When cubic MgNiH3 in Pm-3m is calculated with phonons alone in PBEsol, at 300 K, the electron λ_mfp(300 K) is 14.0 nm. When tetragonal TiCuGa2 in P4/mmm is calculated with phonons alone in PBEsol, at 300 K, the electron λ_mfp(300 K) is 11.9 nm. When cubic VSi in P2_13 is calculated with phonons alone in PBEsol, at 300 K, the electron λ_mfp(300 K) is 5.5 nm. We ran phonons alone in PBEsol, at 300 K on tetragonal SrNi2P2 in I4/mmm and found that its electron λ_mfp(300 K) is 3.7 nm. When hexagonal NaLa2Cu2Br2 in P-6m2 is calculated with phonons alone in PBEsol, at 300 K, the electron λ_mfp(300 K) is 2.7 nm. We ran phonons alone in PBEsol, at 300 K on cubic Li3Au in Fm-3m and found that its electron λ_mfp(300 K) is 6.1 nm. We ran phonons alone in PBEsol, at 300 K on Ru2AlSi in Fm-3m and found that its electron λ_mfp(300 K) is 15.5 nm. We ran phonons alone in PBEsol, at 300 K on trigonal CaZr2N3 in P-3m1 and found that its electron λ_mfp(300 K) is 4.9 nm. When tetragonal LaPdCuSi2 in I-4m2 is calculated with phonons alone in PBEsol, at 300 K, the electron λ_mfp(300 K) is 9.8 nm. We ran phonons alone in PBEsol, at 300 K on ScPdAl5 in P4/mmm and found that its electron λ_mfp(300 K) is 14.2 nm. We ran phonons alone in PBEsol, at 300 K on tetragonal ThTcSi in P4/nmm and found that its electron λ_mfp(300 K) is 3.5 nm. We ran phonons alone in r2SCAN, at 300 K on tetragonal HfGeS in P4/nmm and found that its electron λ_mfp(300 K) is 19.1 nm.